{"compound": "ordered Mg0.4Zn0.6Se", "space_group": "Imm2", "system": "constrained to the Mg2Zn3S5 lattice", "method": "hybrid DFT (HSE06)", "average nearest-neighbour interatomic distance [Å]": 2.373, "mean bond length between the Se site and its 4 nearest neighbours [Å]": 2.389}
{"compound": "C6FI2N3O6", "space_group": "C2", "method": "HSE06+D3(BJ)", "remark": "doubtful: it includes the strain energy of another functional's geometry", "ΔH_f [eV atom⁻¹]": -0.03}
{"compound": "TaNb6WC4", "space_group": "P3m1", "system": "-0.5% biaxial strain in the (0001) plane", "method": "hybrid DFT (HSE06)", "near-Fermi-level density of states (DOS, window half-width ≈ 0.4 eV) [states/eV per atom]": 0.278, "strain energy [meV per atom]": 1.164, "avg. in-plane stress (+ = tension) [GPa]": -2.771}
{"compound": "ZrGeSi2O8", "space_group": "P3", "method": "r2SCAN+rVV10", "calculated band-gap energy [eV]": 5.14}